Simulation summary

PBEsol predicts that MnCoPd₂ (#12) has a heat of formation of 0.08 eV per atom.

PBEsol gives RbMoO₃Cl (#11) (remark: doubtful: it relaxed to a cell whose proportions differ from the given one's by over 8%) a heat of formation of -1.85 eV per atom.

vdW-DF-C09 gives Pb₂HgSe₃ (#71) a heat of formation of -0.47 eV per atom.

SG4 gives LaAg₂Al₂ (#139) a heat of formation of -0.35 eV per atom.

PBEsol gives Ca₂NF (#227) a heat of formation of -2.13 eV per atom.

RPA@r2SCAN predicts that Sc₂IrCu (#225) has a heat of formation of -0.70 eV per atom.

BEEF-vdW predicts that Ti5ZnGa2 (I4/mmm) (remark: doubtful: it includes the strain energy of another functional's geometry) has a heat of formation of -0.27 eV per atom.

r2SCAN+D3(BJ) gives C26H10N4Se4 (P-1) a heat of formation of 0.19 eV per atom.